At the LDA level, the ruthenium metal(101̄0) surface (9.4 Å film) (remark: doubtful: it includes the strain energy of another functional's geometry) shows a specific surface energy of 3.55 J m-2.

According to MACE-MPA-0 (machine-learned potential), D022 vanadium trialuminide has a V/N of 14.2 Å³ per atom.

According to PBE+D3(BJ), a nanosheet of rhombohedral BiSSbTe₂ (space group R3m, rhombohedral) (3 layers) has an energy of cleavage of 0.57 J m-2.

According to MACE-MPA-0 (machine-learned potential), orthorhombic ordered ZrGa₀.₂₅Al₀.₇₅ (space group Pmmm, orthorhombic) has a K0 of 108 GPa.

At the PBEsol level, FeCo8Se3S5 (space group I4mm) shows a ρ_calc of 6.441 g/cm³, a mean nearest-neighbor separation of 2.193 Å, a lattice parameter a of 6.911 Å, a c-axis lattice parameter of 9.981 Å, an average bond length from S to its 4 closest atoms of 2.185 Å and an average bond length from Se to its 4 closest atoms of 2.220 Å.

At the PBE level, the (100) facet of orthorhombic titanium palladium aluminum arsenide (TiPdAlAs) (space group Pmn2₁, orthorhombic) (5.4 Å film) shows a mean nearest-neighbor separation of 2.463 Å, a slab thickness d between the centres of the outermost atoms of 4.410 Å and a minimum nearest-neighbour distance of 2.404 Å.

According to PBEsol, the trigonal C₂GeSi₂Sn(112̄0) surface (space group P3m1, trigonal) (3.5 Å film) has a specific surface energy of 0.82 J m-2.

At the PBEsol level, a neutral N vacancy (site 1 of 3) in Ga2Al2N3As (space group Pm) (32-atom cell, from the pure elements) shows a defect formation energy of 2.80 eV.

At the PBEsol level, SnGeSb2Se2Te3 (space group Cm) shows a V/N of 29.3 Å³ per atom.

According to PBEsol, NiCu5 (space group C2/m) has a lattice parameter a of 12.96 Å, a lattice constant b of 2.520 Å, a c-axis lattice parameter of 4.322 Å, a ρ_calc of 9.375 g/cm³, a mean nearest-neighbor separation of 2.491 Å and a conventional-cell β of 109.1 deg.

At the revPBE+D3(BJ) level, orthorhombic Br₂Cs₂I₄PbSn (space group Pmmm, orthorhombic) (remark: doubtful: the cell and its end members may not have kept one structure) shows an enthalpy of mixing ΔH_mix from the P4/mmm end members Cs₂PbSnBr₆ and Cs₂PbSnI₆ of 18.62 meV per atom.

At the GLLB-SC level, monoclinic Cd₂S₆SeTeZn₆ (space group Pm, monoclinic) shows a hole effective mass (harmonic mean over directions) of 0.359 m_0.

At the LDA level, orthorhombic CrGe₂SSe₂ (space group Immm, orthorhombic) shows an electronic density of states near the Fermi level (within about 0.4 eV) of 0.280 states/eV per atom, a spin polarisation near the Fermi level of 94.38 % and a largest single-site spin moment (m_max) of 3.958 Bohr magnetons.

According to PW91, tetragonal niobium phosphide (space group I4₁md, tetragonal) (remark: doubtful: it includes the strain energy of another functional's geometry) has an E_f of -1.04 eV/atom.

According to vdW-DF-cx, the C14 Be₂Cr(101̄0) surface (7.3 Å film) (remark: doubtful) has a computed energy gap of 0.00 eV.

According to MACE-MPA-0 (machine-learned potential), a neutral Mg-on-Ge antisite in rhombohedral GeMg₂O₆Ti (space group R3, rhombohedral) (40-atom cell, from the pure elements) has a defect formation energy of 0.95 eV.

At the PBE+D3(BJ) level, a (111) slab of LiCd intermetallic (about 8 Å thick) shows a workfunction of 4.02 eV.

At the PET-MAD-S 1.6 (machine-learned potential) level, the rhombohedral ordered Sn₀.₂₅Si₀.₂₅Ge₀.₅(112̄0) surface (space group R3m, rhombohedral) (6.3 Å film, hydrogen-capped) shows an E_surf with the bulk solid and H₂ molecules as reference states of 0.346 J m-2.

At the SevenNet-0 (machine-learned potential) level, the (110) surface of zinc-blende SiGe (space group F-43m) (15.7 Å film, hydrogen-capped) shows an E_surf with the bulk solid and H₂ molecules as reference states of 0.138 J m-2.

At the HSE06 level, the rhombohedral CdHgSSe(112̄0) surface (space group R3m, rhombohedral) (6.5 Å film) shows an E_vac − E_VBM of 6.20 eV.

At the r2SCAN level, Cl substituting for P in trigonal molybdenum phosphide (space group P3m1, trigonal) (1 in 18) shows a substitution energy of 2.99 eV.

According to LDA, the (11-20) surface of ScAlO3 (space group R3c) (10.2 Å film) (remark: doubtful: it includes the strain energy of another functional's geometry) has a specific surface energy of 1.91 J m-2.

According to r2SCAN, HfSnTi2O8 (space group C2) has a V/N of 10.6 Å³ per atom.

According to r2SCAN+D3(BJ), a neutral P-on-As antisite in rhombohedral ordered AlP₀.₅As₀.₅ (space group R3m, rhombohedral) (under +4.5% of biaxial strain in the (0001) plane ({111} on the underlying cubic axes), 28-atom cell, from the pure elements) (remark: doubtful: it includes the strain energy of another functional's geometry) has a defect formation energy of -0.11 eV.